Calculated properties

Task: estimate the ωB97X-D3(BJ) result for the gas-phase protolysis GaF3 + CH3C(O)OH → Ga(CH3C(O)O)F2 + HF.
Answer: molar activation entropy from infinitely separated reactants along the singlet reaction path at 1 bar and 298 K -158.4 J/(mol K) and zero-point vibrational energy contribution to the enthalpy of activation from separated reactants along the singlet path -0.1 kJ/mol

Task: estimate the r2SCAN ΔSCF on HSE06+D3(BJ) geometries result for an added F atom (bonded to 1 Hf at 1.91 Å; 1.5 Å into the amorphous HfO2 from the interface) at an O dangling bond (backed by one Hf) with F in place of the O (charge 0; 1.5 Å into the amorphous HfO2 from the interface) in a stack of a-HfO2-coated WS2 monolayer (remark: atoms' shifts narrowly missed their lab check; one small model of the interface).
Answer: F 1s binding energy referenced to the valence band maximum of monolayer WS2, single-line calibrated 682.84 eV

Q: What does DFT (r2SCAN) give for yttrium-site manganese in cubic yttria (6-fold O-coordinated Y site, mean distance 2.28 Å, total magnetic moment 4 μB for q = 0 and 5 μB for q = -1) (remark: such values missed their lab check)?
A: The Franck–Condon relaxation energy in charge state 0 after a vertical transition from charge state -1 is 1.48 eV, the Huang–Rhys S of the final charge state 0 after a vertical transition at the geometry of charge state -1 is 33, the effective harmonic phonon energy of the q = 0 potential energy curve in the 0/-1 configuration coordinate diagram is 41 meV, the Franck–Condon relaxation energy in charge state -1 after a vertical transition from charge state 0 is 1.58 eV, the Huang–Rhys S of the final charge state -1 after a vertical transition at the geometry of charge state 0 is 44 and the effective harmonic phonon energy of the q = -1 potential energy curve in the 0/-1 configuration coordinate diagram is 32 meV.

Task: estimate the r2SCAN+rVV10//rev-vdW-DF2 result for WOCl4 + 4/3 NH3 → W + 2/3 N2 + 1/2 O2 + 4 HCl (W solid, all other species in the gas phase) (remark: this method missed its lab check, putting depositions too far uphill).
Answer: electronic energy of reaction 5.02 eV, ΔG_rxn (200 °C, each gas at 1 bar) 2.80 eV, ΔG_rxn (300 °C, each gas at 1 bar) 2.43 eV and ΔG_rxn (400 °C, each gas at 1 bar) 2.05 eV

Task: estimate the HSE06-D3(BJ)//r2SCAN+rVV10 result for the etch step (*Ge)3GeI + I2(g) → (*Ge)2GeI2 + *GeI (I2 breaking the Ge-Ge back bond) on Ge(111) with a full layer of H, one on each top Ge atom (1.25 nm² surface cell) (remark: r2SCAN+rVV10 missed its lab check on barriers; a ligand bridges two atoms, which the equation doesn't show; a lower path may exist; other bonds change too).
Answer: activation barrier in the reverse direction 0.12 eV

Task: estimate the r2SCAN on r2SCAN+rVV10 geometries result for a surface Ge atom (bonded to H and 3 Si; 0.4 Å below the adsorbate-free surface's top heavy atom) beside reacted HBr (split into Br (on Si) and H (on Ge)) on clean, dimerized Si0.5Ge0.5(100) with p(2x2) dimer buckling (adsorbate coverage of 0.82 per nm²) (remark: one random arrangement of the alloy; other products may be lower).
Answer: net Bader charge of the germanium atom in the ground state 0.09 e and atoms-in-molecules (AIM) charge on Ge with the core vacancy present and its charge counted -0.53 e

Q: What does harmonic transition-state theory on RPBE//rev-vdW-DF2 give for HCOOH* → COOH* + H* on acac-precovered Mo(321) (1.8 acac/nm²) (1.67 nm² cell, acac: acetylacetonate) (remark: the layer has a lower arrangement that the search missed)?
A: The log10 k_fwd (s⁻¹) at 200 °C is 9.6, the log10 k_fwd (s⁻¹) at 300 °C is 10.2, the log10 k_fwd (s⁻¹) at 400 °C is 10.6 and the log10 of the reverse rate coefficient in s⁻¹ per surface site at 300 °C, for unit coverages of the reacting species is 7.2.

Q: What does rev-vdW-DF2 give for a single V adatom on graphene (remark: the same calculation in r2SCAN+rVV10 missed its lab check on metal adatoms; a closer site of lower spin may have been missed)?
A: The Ead, free-atom reference (negative for exothermic adsorption) is -1.321 eV.

Task: estimate the optB88-vdW on rev-vdW-DF2 geometries result for an ordered monolayer of the carboxylic acid C7HF5O2 (R-COOH → RCOO* + ½ H2, R = pentafluorophenyl) on pristine Ru(0001) (3.97 × 10¹⁴ molecules/cm², 2 per cell) (remark: this kind of calculation missed its lab check; such changes were mostly too negative; noisy by about 0.05 eV).
Answer: work function change upon coating 0.06 eV

Task: estimate the r2SCAN+rVV10 result for the band of the symmetric Si-O stretch of O bonded to C and Si (mixed with the skeletal bend at CH bonded to two C; the lower in wavenumber of 2 such; one mode per cell) at the reacting site after the step Si-H* + SiPh(OMe)3 → Si-SiPh(OMe)2* + MeOH on Si(100)-(2×1), with one H on each dimer atom (1.2 nm² cell) (remark: not checked against measurements; the product may have lower forms).
Answer: infrared band strength per cell for out-of-plane polarisation 11 km/mol

Q: What does DFT (PBEsol) give for the band of the antisymmetric C-H stretch of CH3 bonded to Si (mixed with the antisymmetric C-H stretch of CH3 bonded to N; 4 modes per cell) at the reacting site after the step SiMe2(NMe2)2 → SiMe2(NMe2)* + NMe2* on α-Al2O3(0001) surface without adsorbates (cell area 1.4 nm²) (remark: not checked against measurements; other bonds also changed, which the equation doesn't show; the product may have lower forms; rough, from few k-points)?
A: The total in-plane IR intensity per cell (both components added) is 110 km/mol.

Q: What does DD-PBE0 on HSE06 geometries give for gallium-site palladium in α-gallium(III) nitride (defect charge +1, total spin 1, approximate point group C3v)?
A: The total spin population on the Ga atoms is 0.05 electrons, the total spin population on the N atoms is 1.16 electrons and the total spin population on the Pd atoms is 0.80 electrons.